Calculated properties

| compound | space group | case | method | remark | result |
|---|---|---|---|---|---|
| MoNb<sub>4</sub>Ta | Cmmm | - | rVV10 | - | density of states N(E) averaged over approximately E<sub>F</sub> ± 0.2 eV 1.308 states/eV per atom |
| AgInNiPd | Pmmm | - | r2SCAN | - | density of states N(E) averaged over approximately E<sub>F</sub> ± 0.2 eV 0.265 states/eV per atom |
| Co<sub>2</sub>Ru<sub>3</sub>Ta | P-6m2 | - | r2SCAN | - | density of states N(E) averaged over approximately E<sub>F</sub> ± 0.2 eV 1.068 states/eV per atom; spin polarization near E<sub>F</sub> 1.13 %; maximum site-projected spin moment 1.823 Bohr magnetons |
| As<sub>2</sub>Ta | P6<sub>2</sub>22 | external pressure of 10 GPa | HSE06 | - | density of states N(E) averaged over approximately E<sub>F</sub> ± 0.2 eV 0.402 states/eV per atom |
| InMo<sub>3</sub> | P4/mmm | in the unit cell of Ta<sub>3</sub>In | SOGGA | - | density of states N(E) averaged over approximately E<sub>F</sub> ± 0.2 eV 0.712 states/eV per atom; average Fermi velocity 3.087 10⁵ m/s |
| AgAl<sub>2</sub>Zr | P4/mmm | in the unit cell of ZrCuAl<sub>2</sub> | SCAN | - | density of states N(E) averaged over approximately E<sub>F</sub> ± 0.2 eV 0.379 states/eV per atom; average Fermi velocity 6.068 10⁵ m/s |
| Ta2SiGe | Cmmm | - | OFR2 | - | density of states N(E) averaged over approximately E<sub>F</sub> ± 0.2 eV 0.421 states/eV per atom; average Fermi velocity 7.329 10⁵ m/s |
| AuNiPdSn | I-4m2 | - | rev-vdW-DF2 | - | density of states N(E) averaged over approximately E<sub>F</sub> ± 0.2 eV 0.559 states/eV per atom; average Fermi velocity 6.303 10⁵ m/s |
| C<sub>4</sub>MoTa<sub>4</sub> | I4/m | - | HSE06 | - | density of states N(E) averaged over approximately E<sub>F</sub> ± 0.2 eV 0.182 states/eV per atom; Voigt–Reuss–Hill shear modulus 211.7 GPa; VRH Young's modulus 516.1 GPa; single-crystal elastic constant C11 610.2 GPa; single-crystal elastic constant C12 179.4 GPa; single-crystal elastic constant C13 111.9 GPa |
| AlB2-type B<sub>2</sub>Zr | - | uniaxial [1-100] strain of -2.4%, laterally clamped | LAK | - | density of states N(E) averaged over approximately E<sub>F</sub> ± 0.2 eV 0.093 states/eV per atom; strain energy 11.68 meV/atom; uniaxial tensile stress (negative in compression) -15.14 GPa |
| AgNa<sub>3</sub>Te | P6<sub>3</sub>/m | - | optB88-vdW | doubtful | density of states N(E) averaged over approximately E<sub>F</sub> ± 0.2 eV 0.205 states/eV per atom |
| Cl<sub>5</sub>Fr<sub>2</sub>OW | I4mm | ε<sub>biax</sub> = +2% in the (001) plane | optB86b-vdW | doubtful: the average over energy may be far from the value at the Fermi level itself, and can even change the other way | density of states N(E) averaged over approximately E<sub>F</sub> ± 0.2 eV 0.537 states/eV per atom |
| CuNiRhZr | Pmmm | - | rSCAN | - | density of states N(E) averaged over approximately E<sub>F</sub> ± 0.2 eV 0.303 states/eV per atom; average Fermi velocity 3.033 10⁵ m/s |
| S<sub>2</sub>Se<sub>4</sub>Ti<sub>3</sub> | P3m1 | +1% biaxial strain parallel to (0001), zero out-of-plane strain | HSE06+D3(BJ) | - | density of states N(E) averaged over approximately E<sub>F</sub> ± 0.2 eV 0.106 states/eV per atom; strain energy 2.167 meV/atom; mean in-plane stress σ<sub>∥</sub> (positive = tensile) 1.754 GPa |
| ordered In<sub>0.5</sub>Ga<sub>0.5</sub>Sb<sub>0.75</sub>As<sub>0.25</sub> | P3m1 | +3% biaxial strain parallel to (0001), zero out-of-plane strain | r2SCAN | - | density of states N(E) averaged over approximately E<sub>F</sub> ± 0.2 eV 0.066 states/eV per atom; strain energy 18.60 meV/atom; mean in-plane stress σ<sub>∥</sub> (positive = tensile) 3.038 GPa |
| MoTi3C4 | I4/mmm | - | PBEsol | - | density of states N(E) averaged over approximately E<sub>F</sub> ± 0.2 eV 0.297 states/eV per atom; Voigt–Reuss–Hill shear modulus 216.9 GPa; VRH Young's modulus 523.3 GPa; single-crystal elastic constant C11 647.6 GPa; single-crystal elastic constant C12 127.5 GPa; single-crystal elastic constant C13 122.1 GPa |
| CSi<sub>6</sub>Sn<sub>3</sub> | Imm2 | ε<sub>biax</sub> = +3% in the (001) plane | HSE12s | - | density of states N(E) averaged over approximately E<sub>F</sub> ± 0.2 eV 0.089 states/eV per atom; strain energy 17.21 meV/atom; mean in-plane stress σ<sub>∥</sub> (positive = tensile) 4.173 GPa |
| Cd<sub>3</sub>MnO<sub>4</sub> | Pmmm | - | AM05 | not the ground state | density of states N(E) averaged over approximately E<sub>F</sub> ± 0.2 eV 0.146 states/eV per atom; spin polarization near E<sub>F</sub> 85.72 %; maximum site-projected spin moment 4.369 Bohr magnetons |
| BaRh<sub>2</sub>Sn | R-3m | - | AM05 | - | density of states N(E) averaged over approximately E<sub>F</sub> ± 0.2 eV 0.724 states/eV per atom; average Fermi velocity 4.228 10⁵ m/s |
| PdCu2 | C2/m | -1.2% uniaxial strain along [100] | r2SCAN | - | density of states N(E) averaged over approximately E<sub>F</sub> ± 0.2 eV 0.299 states/eV per atom; strain energy 0.340 meV/atom; uniaxial tensile stress (negative in compression) -0.880 GPa |
| AgCu<sub>3</sub>Rh<sub>2</sub> | P4/mmm | in the unit cell of Rh<sub>2</sub>AgZn<sub>3</sub> | SOGGA11 | - | density of states N(E) averaged over approximately E<sub>F</sub> ± 0.2 eV 1.137 states/eV per atom; spin polarization near E<sub>F</sub> -18.02 %; maximum site-projected spin moment 0.586 Bohr magnetons |
| Cu<sub>2</sub>Si | Immm | - | LDA | - | density of states N(E) averaged over approximately E<sub>F</sub> ± 0.2 eV 0.259 states/eV per atom; average Fermi velocity 8.598 10⁵ m/s |
| GaNb<sub>4</sub>Si | I422 | in the unit cell of Zr<sub>4</sub>GaSi | r2SCAN | - | density of states N(E) averaged over approximately E<sub>F</sub> ± 0.2 eV 0.739 states/eV per atom |
| NiPdV<sub>4</sub> | Cmmm | ε<sub>biax</sub> = -1.5% in the (001) plane | rMS-RPBEl | - | density of states N(E) averaged over approximately E<sub>F</sub> ± 0.2 eV 0.994 states/eV per atom |